formula  space group  case  method  remark  result
F on O's site in amorphous In-Ga-Zn oxide (In:Ga:Zn = 3:2:1)  -  at an O site originally bonded to Ga at 1.87 Å, Zn at 2.04 Å, Zn at 2.09 Å, In at 2.10 Å  DD-PBE0  a learned potential made the glass; not checked against measurements; one site in one model; one of its charges may have a lower form; includes a lasting rearrangement of the glass  transition level ε(1−/1+) measured down from the CBM -0.75 eV
interstitial oxygen in amorphous indium zinc oxide (In:Zn = 2:1)  -  at a site where it rests at charge 0 as a peroxide ion, with O bonded to In at 2.26 Å, In at 2.31 Å, In at 2.34 Å, and O bonded to In at 2.22 Å, In at 2.33 Å, Zn at 2.47 Å  DD-PBE0  a learned potential made the glass; not checked against measurements, and a related check on crystals missed; a single hole may be bound too weakly; one site in one model; includes a lasting rearrangement of the glass  transition level ε(1−/0) measured down from the CBM 0.59 eV
N_O in amorphous In-Ga oxide (In:Ga = 1:5)  -  mean value over the sites  DFT (r2SCAN)  a learned potential made the glass; not checked against measurements, and a related check on crystals missed; the RPA puts such levels lower in energy  transition level ε(1−/1+) measured down from the CBM 1.00 eV
Cl on O's site in amorphous InGaZnO4 of low density (5.53 g/cm³)  -  at an O site originally bonded to Ga at 1.85 Å, Zn at 1.93 Å, In at 2.14 Å  DFT (r2SCAN)  a learned potential made the glass; not checked against measurements; one site in one model; one of its charges may have a lower form; the ion has left its site, so it's more like an interstitial near a neutral vacancy; includes a lasting rearrangement of the glass  transition level ε(1−/1+) measured down from the CBM -0.58 eV
interstitial O in amorphous In-Zn oxide (In:Zn = 1:1)  -  at a site where it rests at charge 0 as a peroxide ion, with O bonded to Zn at 1.99 Å, In at 2.13 Å, Zn at 2.46 Å, and O bonded to Zn at 1.94 Å, In at 2.42 Å  hybrid DFT (HSE06)  a learned potential made the glass; not checked against measurements, and a related check on crystals missed; a single hole may be bound too weakly; one site in one model; a lower form of another sort isn't counted  transition level ε(1−/0) measured down from the CBM 0.43 eV; transition level ε(1−/0) measured from the VBM 1.45 eV
GeAsSe  Pnna  Ru interstitial  DD-RSH-CAM  a lower state may be missing; the guest may have taken a host atom's site; less sure for a partly filled d or f shell; a charge may not be stable; this method missed its lab check  transition level ε(3−/2−) measured down from the CBM 0.07 eV